DFT results

Calculations on thermal ALD of Ru on Ru(0001) from Ru(Me-amd)2(CO)2, then NH3, then H2 (doses: 10 Pa for 2 s then 100 Pa for 10 s then 100 Pa for 10 s, with 5 s purges, Me-amd: N,N'-dimethylacetamidinate) with a mean-field microkinetic model on rev-vdW-DF2 (worse than guessing on published processes) (remark: this model missed its lab check; the model has no sink for the precursor's carbon, so any that stays limits growth; no growth of Ru, with solid C favoured; that may be false, as this functional puts deposition too far uphill) yield a net Ru GPC at 100 °C of 0.00 atoms/nm².